First-principles data

With rev-vdW-DF2, we obtain for the reaction SiHCl3* → SiCl3* + H* on Si-terminated C54-TiSi2(111) precovered with 13.2 F per nm² (1.36 nm² cell) (remark: the barrier may be too high, as the path starts above the reactants' lowest state; the surface itself rearranges; counts from the reactant's rearranged layer; the top may be too high, as its layer is in a higher form than the reactant's; the search may have missed a lower arrangement of the layer; may include a further rebuilding of the surface; the layer is metastable) a Si-H distance in the transition state (breaking bond) of 2.00 Å, a magnitude of the transition state's imaginary frequency (rigid slab) of 830 cm-1, a net Bader charge on the adsorbate in the transition state of -0.42 e and a zero-point correction to the forward barrier of -0.10 eV.

Calculations on a defect pair of N at the As position and O at the As position in zinc-blende gallium arsenide [F-43m] (charge 0, spin 1/2, about Cs symmetry, nucleus: As with 4 Ga at 2.44 to 2.55 Å, 2.55 Å from the atom with the most spin, mean of 2 alike) with r2SCAN on HSE06 geometries (remark: this charge is never the stable one; the isotropic part lacks core polarization; in a test radical the isotropic part was over 25% off the all-electron value) yield an isotropic ⁷⁵As hyperfine coupling a of 157 MHz and an axial ⁷⁵As hyperfine coupling b (A∥ = a + 2b) of 22.9 MHz.

With r²SCAN, we obtain for an In atom (bonded to 6 O; 3.90 Å from the defect) at an O vacancy (charge +2; the missing O was bonded to 3 Ga; nearest metals Ga at 2.2 Å, Ga at 2.5 Å, Ga at 2.6 Å, Ga at 2.8 Å and Ga at 3.1 Å) in amorphous oxide of In and Ga in the atomic ratio 2:1 (remark: such values missed their lab check, which had only other elements; a learned potential made the glass; the structure isn't a minimum in HSE06; the sign means little, as η is near 1) a quadrupole coupling C_Q of ¹¹⁵In of -185 MHz and a field-gradient asymmetry η of 0.95.

Calculations on a free-standing (110) slab, 1.12 nm thick, of W (tungsten) [Im-3m] (slab of 5 atomic layers, ordered Cl adlayer (7 atoms/nm²) on the top surface, 300 K, transport along [001]) with RPBE on rescaled r2SCAN geometries (remark: not checked against measurements; the adsorbed atoms are so close that they probably repel and overlap) yield a ballistic conductance per width (Fermi level shifted by -0.2 eV) of 12.1 G₀/nm, a ballistic conductance per width (Fermi level shifted by -0.1 eV) of 11.9 G₀/nm, a ballistic conductance per width (Fermi level shifted by +0.1 eV) of 12.1 G₀/nm and a ballistic conductance per width (Fermi level shifted by +0.2 eV) of 14.0 G₀/nm.

With r2SCAN+rVV10//rev-vdW-DF2, we obtain for the reaction MoO2Br2* + Si* → MoO2Br* + SiBr* on Si-terminated Mo5Si3(110) (remark: this method puts whole depositions too far uphill) a reaction energy (each species adsorbed separately) of -0.49 eV.

Calculations on a defect pair of Ga on the Zn site and Zn on the Ga site in InGaZnO4 (IGZO) [P2/m] (cation-ordered structure, total magnetic moment 1 μB for q = +1 and 0 μB for q = 0, metastable configuration at q = 0) with r²SCAN (remark: one charge would lose its carrier to a band; from an extrapolated curve; such barriers missed their lab check, and real ones can be far lower) yield a Marcus capture barrier (electron capture at charge +1) of 1.46 eV, a classical capture barrier from the configuration-coordinate curves (hole capture at charge 0) of 0.13 eV and a Marcus capture barrier (hole capture at charge 0) of 0.14 eV.

With rev-vdW-DF2, we obtain for adsorbed SiH2I2 → adsorbed SiH2I + adsorbed I on Co/Si-terminated CoSi(100) bearing 0.6 iPr-dad ligands per nm² (1.56 nm² cell, iPr-dad: 1,4-diisopropyl-1,4-diazabutadiene) (remark: not checked against measurements; an adsorbed state may be short-lived; it may split as it lands) a reaction energy (each species adsorbed separately) of -0.71 eV.

With r²SCAN, we obtain for an As_2O≡Ga• centre near the interface of Al2O3 on cation-terminated In0.5Ga0.5As(001) (0.5 Å into the In0.5Ga0.5As from interface 1, the upper cation-terminated (001) face of In0.5Ga0.5As against Al2O3, total charge 0, reaction: Ga-H + HF → Ga-F + H2) (remark: one path at one site in one model; not checked against measurements) a forward barrier of 0.36 eV, a reverse barrier of 0.96 eV and a reaction energy (final less initial state) of -0.59 eV.

Calculations on the reaction CH3* + H* → CH4(g) (recombinative desorption) at facing atoms of two dimer rows (Ge-CH3 and Sn-H) on otherwise H-covered Ge(001) with a (2×1) reconstruction (2.56 nm² simulation cell) with r2SCAN+rVV10 yield a zero-point correction to the activation barrier of -0.05 eV and a zero-point correction to the reaction energy (to the separated products) of 0.04 eV.

Calculations on a Cl atom (bonded to Hf; accepting an H bond from O; one of 2 alike) of intact adsorbed HfCl4 on (1-102) face of alpha-phase Al2O3, hydroxylated to 4.1 terminally bound and 4.1 bridge-bonded OH per nm² (θ = 0.82 nm⁻²) with HSE06 ΔSCF on r2SCAN+rVV10 geometries (remark: its lab check passed, but had no case like this; a bond of the surface opens) yield a core-level Cl 2p3/2 binding energy (from the vacuum level of the adsorbate-free surface, calibrated to one measured line) of 202.84 eV.

Calculations on an H atom (neighbours Zn at 1.64 Å (which has 2 O), Zn at 1.82 Å (3 O); nearest O at 2.62 and 2.69 Å) at an O vacancy holding one H (charge 0; as H on metal; the missing O was bonded to 4 Zn; nearest metals Zn at 1.5 Å, Zn at 1.6 Å, Zn at 1.8 Å, Zn at 2.4 Å and Zn at 3.5 Å) in amorphous Ga-Zn oxide (Ga:Zn = 1:2) with LAK on r2SCAN geometries (remark: not checked against measurements; a learned potential made the glass; this form is never the stable one in HSE06) yield an isotropic ¹H hyperfine coupling of 265 MHz, a principal ¹H hyperfine value (smallest in size) of 263 MHz, a principal ¹H hyperfine value (middle in size) of 265 MHz and a principal ¹H hyperfine value (largest in size) of 268 MHz.

With DD-PBE0 on HSE06 geometries, we obtain for Hf on Ga's site in zinc-blende GaP [F-43m] (charge 0, spin 1/2, about D2 symmetry, nucleus: Hf with 4 P at 2.49 Å, part of the defect and with the most spin) (remark: hardly checked against measurements for such a metal; the orbital term is left out, and may be large; the isotropic part lacks core polarization) an isotropic ¹⁷⁷Hf hyperfine coupling a of -0.18 MHz and an axial ¹⁷⁷Hf hyperfine coupling b (A∥ = a + 2b) of 8.58 MHz.